First-principles data

formula & space group & case & method & remark & E_rel (reference: P-6m2 ordering, 30% unlike pairs) [meV per atom] \\
\hline
NbSSe & P-3m1 & P-3m1 order with 10% unlike pairs & r²SCAN & doubtful: it includes the strain energy of another functional's geometry & -9.140 \\
Ga2TeSe & P-6m2, hexagonal & P-6m2 site ordering, fraction of unlike pairs = 5% & PBE+rVV10L & doubtful: it includes the strain energy of another functional's geometry & -0.014 \\